First-principles data

formula & case & functional & remark & result \\
\hline
amorphous InGaZnO4 (cooled at 3 K/ps) & O atom (bonded to 1 In, 1 Ga and 2 Zn; 2.98 Å from the defect) at an O vacancy (charge +2; the missing O was bonded to 1 In, 1 Ga and 2 Zn; nearest metals Zn at 2.1 Å, Zn at 2.2 Å, Ga at 2.2 Å, In at 2.3 Å and Ga at 2.9 Å) & DFT-r2SCAN & such values missed their lab check; a learned potential made the glass & quadrupole coupling C_Q of ¹⁷O -1.57 MHz; field-gradient asymmetry η 0.58 \\
amorphous In-Ga-Zn-O (In:Ga:Zn = 2:1:1) & O atom (bonded to 2 In and 2 Zn; 2.68 Å from the defect) at an O vacancy (charge 0; the missing O was bonded to 2 In, 1 Ga and 1 Zn; nearest metals Zn at 1.4 Å, In at 2.3 Å, In at 2.4 Å, Ga at 2.4 Å and Zn at 3.5 Å) & HSE06 on r2SCAN geometries & such values missed their lab check; a learned potential made the glass; it may ionize in a larger cell & quadrupole coupling C_Q of ¹⁷O 2.06 MHz \\
amorphous In-Ga-Zn-O (In:Ga:Zn = 1:1:4) & O atom (bonded to 3 In and 1 Ga at 2.09 to 2.29 Å), defect-free, quenched sample 1 & r2SCAN with semicore states & such values missed their lab check; a learned potential made the glass & quadrupole coupling C_Q of ¹⁷O -1.79 MHz \\
amorphous In-Ga-Zn-O (In:Ga:Zn = 4:1:1) & O atom (bonded to 3 In; 2.96 Å from the defect) at an O vacancy holding two H (charge 0; as two H on metals; the missing O was bonded to 3 In and 1 Zn; nearest metals In at 2.1 Å, In at 2.1 Å, In at 2.1 Å, In at 3.3 Å and In at 3.8 Å) & DFT-r2SCAN & such values missed their lab check; a learned potential made the glass; includes a lasting rearrangement of the glass & quadrupole coupling C_Q of ¹⁷O 4.36 MHz; field-gradient asymmetry η 0.42 \\
amorphous In-Ga-Zn oxide (In:Ga:Zn = 2:2:1) & O atom (bonded to 1 In and 2 Ga at 1.84 to 2.27 Å), defect-free, quenched sample 6 & DFT-r2SCAN & such values missed their lab check; a learned potential made the glass & quadrupole coupling C_Q of ¹⁷O 5.32 MHz; field-gradient asymmetry η 0.62 \\
amorphous In-Ga-Zn oxide (In:Ga:Zn = 3:1:2) & O atom (bonded to 1 In and 2 Zn; 3.08 Å from the defect) at an O vacancy holding two H (charge +2; as one H on metal and a hydroxyl; the missing O was bonded to 1 In, 1 Ga and 2 Zn; nearest metals Zn at 1.7 Å, Ga at 2.0 Å, Zn at 2.1 Å, In at 3.0 Å and Ga at 3.4 Å) & HSE06 on r2SCAN geometries & such values missed their lab check; a learned potential made the glass; includes a lasting rearrangement of the glass & quadrupole coupling C_Q of ¹⁷O 4.87 MHz \\
amorphous In-Ga-Zn-O (In:Ga:Zn = 1:1:2) & O atom (bonded to 1 Ga and 3 Zn at 1.90 to 2.09 Å), defect-free, quenched sample 3 & r2SCAN with semicore states & such values missed their lab check; a learned potential made the glass & quadrupole coupling C_Q of ¹⁷O -4.18 MHz \\
amorphous In-Ga-Zn-O (In:Ga:Zn = 1:3:6) & O atom (bonded to 1 In, 1 Ga and 2 Zn at 1.88 to 2.25 Å), defect-free, quenched sample 3 & HSE06 on r2SCAN geometries & such values missed their lab check; a learned potential made the glass & quadrupole coupling C_Q of ¹⁷O -2.98 MHz \\
amorphous In-Zn-O with In:Zn = 1:5 & O atom (bonded to 1 In and 3 Zn; 3.64 Å from the defect) at interstitial H (charge +1; as a hydroxyl; nearest metals Zn at 2.3 Å, Zn at 2.4 Å, Zn at 2.4 Å, Zn at 2.5 Å and Zn at 2.9 Å) & HSE06 on r2SCAN geometries & such values missed their lab check; a learned potential made the glass; includes a lasting rearrangement of the glass & quadrupole coupling C_Q of ¹⁷O 1.73 MHz \\
amorphous Ga-Zn-O with Ga:Zn = 1:1 & O atom (bonded to 2 Ga and 1 Zn; 3.73 Å from the defect) at an O vacancy holding one H (charge -1; as H on metal; the missing O was bonded to 2 Ga and 1 Zn; nearest metals Ga at 1.9 Å, Zn at 1.9 Å, Ga at 2.4 Å, Zn at 3.2 Å and Ga at 3.3 Å) & LAK on r2SCAN geometries & such values missed their lab check; a learned potential made the glass; metals trap two of the electrons, and in HSE06 such forms are almost never as stable as charge +1 & quadrupole coupling C_Q of ¹⁷O 5.34 MHz \\
amorphous In-Ga-Zn oxide (In:Ga:Zn = 4:2:3) & O atom (neighbours Zn at 1.88 Å (which has 4 O), In at 2.05 Å (4 O), In at 2.17 Å (6 O); 2.76 Å from the defect) at interstitial H (charge -1; as H on metal; nearest metals In at 2.0 Å, In at 2.0 Å, In at 2.3 Å, Zn at 3.0 Å and Zn at 3.0 Å) & HSE06 on r2SCAN geometries & such values missed their lab check; a learned potential made the glass; usually not the lowest form at this charge; includes a lasting rearrangement of the glass & quadrupole coupling C_Q of ¹⁷O 3.59 MHz; field-gradient asymmetry η 0.29 \\
amorphous Ga-Zn oxide (Ga:Zn = 1:5) & O atom (bonded to 4 Zn at 1.93 to 2.02 Å) (the higher in coupling of 2 such), defect-free, quenched sample 2 & HSE06 on r2SCAN geometries & such values missed their lab check; a learned potential made the glass & quadrupole coupling C_Q of ¹⁷O 1.85 MHz \\
amorphous In-Ga-Zn-O (In:Ga:Zn = 3:1:1) & O atom (bonded to 3 In and 1 Zn; 3.45 Å from the defect) at an O vacancy holding two H (charge +2; as one H on metal and a hydroxyl; the missing O was bonded to 2 In and 2 Zn; nearest metals In at 2.0 Å, Zn at 2.2 Å, In at 2.4 Å, Zn at 2.7 Å and Zn at 3.1 Å) & DFT-r2SCAN & such values missed their lab check; a learned potential made the glass & quadrupole coupling C_Q of ¹⁷O 1.74 MHz; field-gradient asymmetry η 0.74 \\
amorphous In-Ga-Zn-O (In:Ga:Zn = 5:1:6) & O atom (bonded to 2 In, 1 Ga and 1 Zn at 1.89 to 2.48 Å), defect-free, quenched sample 4 & r2SCAN with semicore states & such values missed their lab check; a learned potential made the glass & quadrupole coupling C_Q of ¹⁷O -2.78 MHz \\
amorphous In-Ga-Zn-O (In:Ga:Zn = 1:2:1) & O atom (bonded to 3 In and 1 Ga; 3.02 Å from the defect) at interstitial H (charge +1; as a hydroxyl; nearest metals Ga at 2.4 Å, Zn at 2.7 Å, In at 2.7 Å, Ga at 2.8 Å and In at 3.0 Å) & DFT-r2SCAN & such values missed their lab check; a learned potential made the glass & quadrupole coupling C_Q of ¹⁷O 1.58 MHz; field-gradient asymmetry η 0.19 \\
amorphous In-Ga-O with In:Ga = 3:1 & O atom (bonded to 4 In at 2.07 to 2.33 Å), defect-free, quenched sample 1 & DFT-r2SCAN & such values missed their lab check; a learned potential made the glass & quadrupole coupling C_Q of ¹⁷O 2.33 MHz; field-gradient asymmetry η 0.56 \\
amorphous In-Zn-O with In:Zn = 1:1 & O atom (bonded to 3 In and 1 Zn at 2.04 to 2.22 Å), defect-free, quenched sample 3 & LAK on r2SCAN geometries & such values missed their lab check; a learned potential made the glass & quadrupole coupling C_Q of ¹⁷O -1.87 MHz \\
amorphous In-Ga-Zn-O (In:Ga:Zn = 5:1:3) & O atom (neighbours Ga at 1.89 Å (which has 4 O), Zn at 2.02 Å (4 O), In at 2.24 Å (6 O), In at 2.35 Å (5 O); 3.54 Å from the defect) at an O vacancy holding one H (charge +1; as H on metal; the missing O was bonded to 3 In and 1 Zn; nearest metals Zn at 1.6 Å, In at 2.1 Å, In at 2.6 Å, Zn at 3.0 Å and In at 3.0 Å) & DFT-r2SCAN & such values missed their lab check; a learned potential made the glass; the sign means little, as η is near 1 & quadrupole coupling C_Q of ¹⁷O 1.27 MHz; field-gradient asymmetry η 0.80 \\
amorphous In-Ga-Zn-O (In:Ga:Zn = 1:4:1) & O atom (bonded to 2 In, 1 Ga and 1 Zn; 3.30 Å from the defect) at an O vacancy holding one H (charge +1; as H on metal; the missing O was bonded to 3 Ga; nearest metals Ga at 1.8 Å, Ga at 2.0 Å, Ga at 2.2 Å, Ga at 3.1 Å and Zn at 3.1 Å) & DFT-r2SCAN & such values missed their lab check; a learned potential made the glass & quadrupole coupling C_Q of ¹⁷O -3.58 MHz; field-gradient asymmetry η 0.53 \\
amorphous In-Ga-O with In:Ga = 2:1 & O atom (bonded to 4 In; to 3 In without the defect; 3.80 Å from the defect) at an O vacancy holding one H (charge -1; as H on metal; the missing O was bonded to 3 In and 1 Ga; nearest metals In at 1.7 Å, Ga at 2.2 Å, In at 2.2 Å, Ga at 2.5 Å and Ga at 3.5 Å) & LAK on r2SCAN geometries & such values missed their lab check; a learned potential made the glass; metals trap two of the electrons, and in HSE06 such forms are almost never as stable as charge +1 & quadrupole coupling C_Q of ¹⁷O 3.07 MHz \\
amorphous In-Zn-O with In:Zn = 1:3 & O atom (bonded to 1 In and 3 Zn at 1.96 to 2.12 Å), defect-free, quenched sample 2 & r2SCAN with semicore states & such values missed their lab check; a learned potential made the glass & quadrupole coupling C_Q of ¹⁷O 3.05 MHz \\
amorphous In-Ga-Zn-O (In:Ga:Zn = 10:1:1) & O atom (bonded to 3 In; 2.96 Å from the defect) at an O vacancy holding one H (charge -1; as H on metal; the missing O was bonded to 3 In; nearest metals In at 2.1 Å, In at 2.2 Å, In at 2.4 Å, Ga at 2.9 Å and In at 3.5 Å) & LAK on r2SCAN geometries & such values missed their lab check; a learned potential made the glass; it may ionize in a larger cell; metals trap two of the electrons, and in HSE06 such forms are almost never as stable as charge +1; includes a lasting rearrangement of the glass & quadrupole coupling C_Q of ¹⁷O 5.25 MHz \\